{"formula": "La6Si11", "sg": "P2_1/c, monoclinic", "xc": "DFT (r2SCAN)", "average La Bader charge [e]": 1.42, "average Si Bader charge [e]": -0.78}
{"formula": "Rb3LiPu2O6", "sg": "C2/m, monoclinic", "xc": "r2SCAN+U", "average Rb Bader charge [e]": 0.82, "average Li Bader charge [e]": 0.91, "average Pu Bader charge [e]": 2.36, "average O Bader charge [e]": -1.35}
{"formula": "BaZnCoF6", "sg": "C2/c, monoclinic", "xc": "r2SCAN+U", "average Ba Bader charge [e]": 1.77, "average Zn Bader charge [e]": 1.51, "average Co Bader charge [e]": 1.54, "average F Bader charge [e]": -0.80}
{"formula": "Sc8CP3Te3", "sg": "R-3m, rhombohedral", "xc": "DFT (r2SCAN)", "average Sc Bader charge [e]": 1.60, "average C Bader charge [e]": -2.40, "average P Bader charge [e]": -2.06, "average Te Bader charge [e]": -1.41}
{"formula": "ZrSn2F8", "sg": "C2/m, monoclinic", "xc": "r2SCAN+rVV10", "average Zr Bader charge [e]": 2.90, "average Sn Bader charge [e]": 1.68, "average F Bader charge [e]": -0.78}
{"formula": "Ca2CuZn2As3", "sg": "P6_3/mmc, hexagonal", "xc": "DFT (r2SCAN)", "average Ca Bader charge [e]": 1.44, "average Cu Bader charge [e]": -0.13, "average Zn Bader charge [e]": 0.56, "average As Bader charge [e]": -1.29}
{"formula": "Zr6PdPt", "sg": "I4/mmm, tetragonal", "xc": "DFT (r2SCAN)", "average Zr Bader charge [e]": 0.57, "average Pd Bader charge [e]": -1.42, "average Pt Bader charge [e]": -1.98}
{"formula": "Zr3Co8Ga", "sg": "P3m1", "xc": "DFT (r2SCAN)", "average Zr Bader charge [e]": 1.47, "average Co Bader charge [e]": -0.54, "average Ga Bader charge [e]": -0.11}
{"formula": "Ca3Ag8Ga3", "sg": "Immm", "xc": "DFT (r2SCAN)", "average Ca Bader charge [e]": 1.43, "average Ag Bader charge [e]": -0.52, "average Ga Bader charge [e]": -0.04}
{"formula": "Hf6ON", "sg": "R-3, rhombohedral", "xc": "DFT (r2SCAN)", "average Hf Bader charge [e]": 0.59, "average O Bader charge [e]": -1.52, "average N Bader charge [e]": -2.01}
{"formula": "ErNiSn", "sg": "Pnma", "xc": "DFT (r2SCAN)", "average Er Bader charge [e]": 1.55, "average Ni Bader charge [e]": -0.86, "average Sn Bader charge [e]": -0.69}
{"formula": "ScNbCr4", "sg": "F-43m", "xc": "DFT (r2SCAN)", "average Sc Bader charge [e]": 1.47, "average Nb Bader charge [e]": 0.40, "average Cr Bader charge [e]": -0.47}
{"formula": "ScInS2", "sg": "P6_3/mmc, hexagonal", "xc": "DFT (r2SCAN)", "average Sc Bader charge [e]": 1.86, "average In Bader charge [e]": 0.70, "average S Bader charge [e]": -1.28}
{"formula": "Li2YPuS4", "sg": "P2/m", "xc": "DFT (r2SCAN)", "average Li Bader charge [e]": 0.91, "average Y Bader charge [e]": 2.02, "average Pu Bader charge [e]": 1.81, "average S Bader charge [e]": -1.41}
{"formula": "Rb2PdP2", "sg": "Cmcm, orthorhombic", "xc": "r2SCAN+rVV10", "average Rb Bader charge [e]": 0.76, "average Pd Bader charge [e]": -0.22, "average P Bader charge [e]": -0.66}
{"formula": "MgNb2O6", "sg": "P2_1/c, monoclinic", "xc": "DFT (r2SCAN)", "average Mg Bader charge [e]": 1.76, "average Nb Bader charge [e]": 2.87, "average O Bader charge [e]": -1.25}
{"formula": "Tl2Cu2HfS4", "sg": "C2/m, monoclinic", "xc": "DFT (r2SCAN)", "average Tl Bader charge [e]": 0.62, "average Cu Bader charge [e]": 0.47, "average Hf Bader charge [e]": 2.22, "average S Bader charge [e]": -1.10}
{"formula": "Zr32C31", "sg": "Pm-3m, cubic", "xc": "DFT (r2SCAN)", "average Zr Bader charge [e]": 1.96, "average C Bader charge [e]": -2.02}
{"formula": "Cu3TiTe3Se", "sg": "R3m, rhombohedral", "xc": "r2SCAN+rVV10", "average Cu Bader charge [e]": 0.18, "average Ti Bader charge [e]": 1.49, "average Te Bader charge [e]": -0.44, "average Se Bader charge [e]": -0.74}
{"formula": "Rb2Ag2TiSe4", "sg": "C222, orthorhombic", "xc": "r2SCAN+rVV10", "average Rb Bader charge [e]": 0.82, "average Ag Bader charge [e]": 0.21, "average Ti Bader charge [e]": 1.63, "average Se Bader charge [e]": -0.92}
{"formula": "Zr2Mn3Ni", "sg": "R-3m, rhombohedral", "xc": "DFT (r2SCAN)", "average Zr Bader charge [e]": 1.16, "average Mn Bader charge [e]": -0.40, "average Ni Bader charge [e]": -1.14}
{"formula": "Na2MgCdF6", "sg": "P2_1/c, monoclinic", "xc": "DFT (r2SCAN)", "average Na Bader charge [e]": 0.91, "average Mg Bader charge [e]": 1.79, "average Cd Bader charge [e]": 1.49, "average F Bader charge [e]": -0.85}
{"formula": "CaAu3AlSn", "sg": "C2/c", "xc": "DFT (r2SCAN)", "average Ca Bader charge [e]": 1.45, "average Au Bader charge [e]": -1.28, "average Al Bader charge [e]": 1.93, "average Sn Bader charge [e]": 0.45}
{"formula": "C12H21ClO3Sn2", "sg": "P-1, triclinic", "xc": "r2SCAN+rVV10", "average Sn Bader charge [e]": 2.00, "average H Bader charge [e]": 0.04, "average C Bader charge [e]": -0.01, "average O Bader charge [e]": -1.30, "average Cl Bader charge [e]": -0.71}